DFT results

Crystal & Case & Theory & Lowest Hirshfeld spin population among the bromine atoms & max. Hirshfeld spin on any one Br atom \\
\hline
gaseous SiMeBr3⁺ & doublet, cation of: tribromo(methyl)silane & ωB97X-D3(BJ) & 0.00 & 0.50 \\
gaseous Ti(MeCp)Br3⁻ & doublet, anion of: tribromo(methylcyclopentadienyl)titanium & ωB97X-D3(BJ) & 0.02 & 0.04 \\
gaseous Ta(NtBu)Br3⁺ & doublet, cation of: tribromo(tert-butylimido)tantalum & ωB97X-D3(BJ) & 0.01 & 0.09 \\
gaseous MoCl2Br3⁻ & triplet, anion of: tribromodichloromolybdenum & ωB97X-D3(BJ) & 0.04 & 0.10 \\
gaseous NHBr2⁻ & doublet, in loosely held pieces, anion of: dibromoamine & ωB97X-D3(BJ) & 0.00 & 0.17 \\
gaseous SiHBr3⁺ & doublet, cation of: tribromosilane & ωB97X-D3(BJ) & 0.00 & 0.50 \\
gaseous Nb(NtBu)Br3⁻ & doublet, anion of: tribromo(tert-butylimido)niobium & ωB97X-D3(BJ) & 0.03 & 0.08 \\
gaseous HfCpBr3⁻ & doublet, anion of: tribromo(cyclopentadienyl)hafnium & ωB97X-D3(BJ) & 0.03 & 0.06 \\
gaseous TiCpBr3⁻ & doublet, anion of: tribromo(cyclopentadienyl)titanium & ωB97X-D3(BJ) & 0.02 & 0.04 \\
gaseous GeMeBr3⁻ & doublet, anion of: tribromo(methyl)germane & ωB97X-D3(BJ) & 0.11 & 0.22 \\
gaseous SiFBr3⁻ & doublet, anion of: tribromofluorosilane & ωB97X-D3(BJ) & 0.08 & 0.22 \\